{"compound": "half-Heusler lithium zinc phosphide", "system": "neutral P antisite on the Zn site (PZn), 24 atoms per supercell", "method": "rSCAN", "remark": "doubtful", "M_tot per cell [Bohr magnetons]": 0.333, "maximum local spin moment [Bohr magnetons]": 0.044}
{"compound": "ReAg₂Cl₆", "space_group": "R3̄", "system": "neutral vacancy on the Re sublattice (VRe), 36 atoms per supercell", "method": "GGA-PBEsol", "M_tot per cell [Bohr magnetons]": 5, "maximum local spin moment [Bohr magnetons]": 1.505}
{"compound": "wurtzite AlN", "space_group": "P63mc", "system": "Se substituting for N, under +0.75% of biaxial strain in the (0001) plane, 1 in 18", "method": "GGA-PBEsol", "remark": "doubtful", "M_tot per cell [Bohr magnetons]": 0.333, "maximum local spin moment [Bohr magnetons]": 0.008}
{"compound": "C15b ZrNi₅", "system": "neutral vacancy on the Ni sublattice (VNi) (16-fold site), 24 atoms per supercell", "method": "DFT-LDA", "M_tot per cell [Bohr magnetons]": 0.000, "maximum local spin moment [Bohr magnetons]": 0.000}
{"compound": "In₂AlSb₃", "space_group": "Cm", "system": "In-site Ti (TiIn) (site 4 of 4), 8.33% Ti doping", "method": "GGA-PBEsol", "M_tot per cell [Bohr magnetons]": 0.999, "maximum local spin moment [Bohr magnetons]": 0.815}
{"compound": "indium arsenide", "system": "neutral As self-interstitial (Asᵢ), 32 atoms per supercell", "method": "GGA-PBE", "M_tot per cell [Bohr magnetons]": 0.923, "maximum local spin moment [Bohr magnetons]": 0.145}
{"compound": "Na₁₄Mn₂O₉", "space_group": "P3̄", "system": "O-site P (PO) (site 3 of 3), 1/9 substitution", "method": "AM05+U", "M_tot per cell [Bohr magnetons]": 9, "maximum local spin moment [Bohr magnetons]": 4.291}
{"compound": "zinc blende mercury telluride", "system": "Te-site Bi (BiTe), 6.25% Bi doping", "method": "AM05", "remark": "doubtful: the smearing may have much effect on the result", "M_tot per cell [Bohr magnetons]": 0.006, "maximum local spin moment [Bohr magnetons]": 0.001}
{"compound": "Sc₄AlInN₆", "space_group": "Cmmm", "system": "neutral vacancy on the N sublattice (VN) (site 1 of 4), 24 atoms per supercell", "method": "WC", "remark": "doubtful", "M_tot per cell [Bohr magnetons]": 0.090, "maximum local spin moment [Bohr magnetons]": 0.009}
{"compound": "α-sodium aluminate", "system": "Al-site Pb (PbAl), 1 in every 7, with +1.2% equibiaxial strain parallel to (0001) in the ordered crystal's frame", "method": "rSCAN", "M_tot per cell [Bohr magnetons]": 1, "maximum local spin moment [Bohr magnetons]": 0.259}
{"compound": "Ge2Si", "space_group": "Pm", "system": "neutral Si vacancy (site 4 of 4), 24-atom cell", "method": "GGA-PBEsol", "remark": "doubtful", "M_tot per cell [Bohr magnetons]": 0.138, "maximum local spin moment [Bohr magnetons]": 0.037}
{"compound": "ScGaAl₂O₆", "space_group": "R3", "system": "neutral Al self-interstitial (Alᵢ), 40 atoms per supercell", "method": "r²SCAN", "remark": "doubtful", "M_tot per cell [Bohr magnetons]": 0.001, "maximum local spin moment [Bohr magnetons]": 0.001}
{"compound": "Ba4Zr3SnO12", "space_group": "P4/mmm", "system": "neutral O vacancy (site 2 of 5), 40-atom cell", "method": "r2SCAN+rVV10", "remark": "doubtful", "M_tot per cell [Bohr magnetons]": 0.125, "maximum local spin moment [Bohr magnetons]": 0.011}
{"compound": "GeSiO4", "space_group": "I-4", "system": "In substituting for Si, under +2.25% of biaxial strain in the (001) plane, 1 in 4", "method": "GGA-PBE", "M_tot per cell [Bohr magnetons]": 1, "maximum local spin moment [Bohr magnetons]": 0.150}
{"compound": "α-germanium nitride", "system": "N-site S (SN) (site 3 of 4), 1/16 substitution", "method": "GGA-PBEsol", "M_tot per cell [Bohr magnetons]": 0.944, "maximum local spin moment [Bohr magnetons]": 0.234}
{"compound": "ordered MoS₁.₅Te₀.₅", "space_group": "P3m1", "system": "neutral vacancy on the Mo sublattice (VMo) (next to 3 S and 3 Te), 24 atoms per supercell", "method": "PBE+D3(BJ)", "remark": "doubtful: the moment doesn't fit the electron count, so bands are partly filled on this k-mesh", "M_tot per cell [Bohr magnetons]": 0.616, "maximum local spin moment [Bohr magnetons]": 0.083}
{"compound": "HfZrS₃Se", "space_group": "P3m1", "system": "neutral vacancy on the S sublattice (VS) (site 2 of 3), 24 atoms per supercell", "method": "r2SCAN+D3(BJ)", "remark": "doubtful: the moment doesn't fit the electron count, so bands are partly filled on this k-mesh", "M_tot per cell [Bohr magnetons]": 1.467, "maximum local spin moment [Bohr magnetons]": 0.217}
{"compound": "magnesium indium sulfide", "space_group": "I4₁/amd", "system": "Mg-site Na (NaMg), 1/4 substitution", "method": "GGA-PBEsol", "remark": "doubtful: the moment doesn't fit the electron count, so bands are partly filled on this k-mesh", "M_tot per cell [Bohr magnetons]": 0.720, "maximum local spin moment [Bohr magnetons]": 0.084}
{"compound": "MgZnGe₂O₆", "space_group": "R3", "system": "neutral Zn antisite on the Ge site (ZnGe) (site 1 of 2), 40 atoms per supercell", "method": "GGA-PBEsol", "M_tot per cell [Bohr magnetons]": 2, "maximum local spin moment [Bohr magnetons]": 0.192}
{"compound": "demicheleite-(Cl) (BiSCl)", "space_group": "Pnma", "system": "neutral Cl vacancy, 24-atom cell", "method": "PBE+D3(BJ)", "remark": "doubtful", "M_tot per cell [Bohr magnetons]": 0.333, "maximum local spin moment [Bohr magnetons]": 0.032}
{"compound": "MgZn2S2Se", "space_group": "P3m1", "system": "As substituting for Se, under +1.5% of biaxial strain in the (0001) plane (on the ordered crystal's own axes), 1 in 4", "method": "RPBE", "remark": "doubtful: the moment doesn't fit the electron count, so bands are partly filled on this k-mesh", "M_tot per cell [Bohr magnetons]": 0.560, "maximum local spin moment [Bohr magnetons]": 0.267}
{"compound": "MgZnO2", "space_group": "Pmc21", "system": "Ag substituting for Mg, 1 in 8", "method": "GGA-PBEsol", "M_tot per cell [Bohr magnetons]": 1, "maximum local spin moment [Bohr magnetons]": 0.284}
{"compound": "barium hexafluorogermanate", "space_group": "R3̄m", "system": "Ge-site B (BGe), +1.6% (0001) epitaxial strain, dopant fraction 1/4", "method": "PBE+D3(BJ)", "M_tot per cell [Bohr magnetons]": 1, "maximum local spin moment [Bohr magnetons]": 0.388}
{"compound": "hafnium carbide", "space_group": "P6₃mc", "system": "neutral vacancy on the Hf sublattice (VHf) (site 1 of 2), 32 atoms per supercell", "method": "revPBE", "remark": "doubtful: the moment doesn't fit the electron count, so bands are partly filled on this k-mesh", "M_tot per cell [Bohr magnetons]": 1.124, "maximum local spin moment [Bohr magnetons]": 0.307}
{"compound": "CuAu-I ordered In₀.₅Ga₀.₅As", "system": "neutral vacancy on the In sublattice (VIn), 32 atoms per supercell", "method": "r²SCAN", "remark": "doubtful: the moment doesn't fit the electron count, so bands are partly filled on this k-mesh", "M_tot per cell [Bohr magnetons]": 1.89, "maximum local spin moment [Bohr magnetons]": 0.149}
{"compound": "InGaAl₂N₄", "space_group": "P4̄2m", "system": "Ga-site Ti (TiGa), 1/4 substitution", "method": "GGA-PBEsol", "remark": "doubtful: the moment doesn't fit the electron count, so bands are partly filled on this k-mesh", "M_tot per cell [Bohr magnetons]": 0.853, "maximum local spin moment [Bohr magnetons]": 0.545}
{"compound": "Cd₃MgZn₂S₄Se₂", "space_group": "P3m1", "system": "neutral Zn antisite on the Se site (ZnSe) (next to 1 Mg and 3 Zn), 36 atoms per supercell", "method": "GGA-PBE", "remark": "doubtful", "M_tot per cell [Bohr magnetons]": 0.444, "maximum local spin moment [Bohr magnetons]": 0.040}
{"compound": "n = 2 Ruddlesden–Popper Sr₃Ti₂O₇", "system": "neutral vacancy on the O sublattice (VO) (site 3 of 3), 24 atoms per supercell", "method": "GGA-PBE", "remark": "doubtful", "M_tot per cell [Bohr magnetons]": 0.368, "maximum local spin moment [Bohr magnetons]": 0.052}
{"compound": "Cu₂InGaO₄", "space_group": "P3̄m1", "system": "neutral vacancy on the Cu sublattice (VCu), 32 atoms per supercell", "method": "PW91", "remark": "doubtful", "M_tot per cell [Bohr magnetons]": 0.000, "maximum local spin moment [Bohr magnetons]": 0.000}
{"compound": "copper chromium disulfide", "space_group": "R3m", "system": "Cr-site Sn (SnCr), 1/7 substitution", "method": "r²SCAN", "M_tot per cell [Bohr magnetons]": 17, "maximum local spin moment [Bohr magnetons]": 2.735}
{"compound": "InAlPAs", "space_group": "P3m1", "system": "neutral vacancy on the As sublattice (VAs) (next to 3 Al and 1 In), 36 atoms per supercell", "method": "GGA-PBEsol", "remark": "doubtful", "M_tot per cell [Bohr magnetons]": 0.317, "maximum local spin moment [Bohr magnetons]": 0.019}
{"compound": "MgCdZn₂O₄", "space_group": "Pm", "system": "Mg-site Au (AuMg), 1/4 substitution", "method": "DFT-LDA", "M_tot per cell [Bohr magnetons]": 0.924, "maximum local spin moment [Bohr magnetons]": 0.251}